Simulation summary

SnPbGe3SiN8 (Pm)
functional: PET-OMat-S (machine-learned potential)
average volume per atom: 13.7 Å³/atom

orthorhombic PdCoGeSi (Pmn2₁)
functional: TPSS
calculated band gap Eg: 0.00 eV

PtS₂, isolated sheet
functional: HSE06
valence band maximum below the vacuum level: 7.06 eV

NaNbSeS (P-6m2), -2.25% uniaxial strain along [0001], other dimensions held
functional: LDA
mean distance to the closest neighbouring atom: 2.569 Å
minimum first-shell distance around Na: 2.720 Å
largest Na–ligand distance in the first coordination shell: 2.804 Å